LiCrF6 (P-1); r2SCAN+U+rVV10; formation energy per atom: -2.53 eV/atom
CrCo2Pt4 (C2/m); r²SCAN; formation energy per atom: -0.22 eV/atom
ScGeTe (P4/nmm); r²SCAN; formation energy per atom: -0.86 eV/atom
LiAg16Hg6RuSi8O32 (P1); r²SCAN; formation energy per atom: -1.28 eV/atom
Cu6C5N (P3m1, No. 156); r2SCAN+rVV10; formation energy per atom: 0.23 eV/atom
Ca4Rh3H12 (Im-3m, No. 229); r²SCAN; formation energy per atom: -0.67 eV/atom
Li4GeTeSe3 (Pmn21, No. 31); r2SCAN+rVV10; formation energy per atom: -1.00 eV/atom
UHf3C4 (I-43m, No. 217); r²SCAN; formation energy per atom: -0.87 eV/atom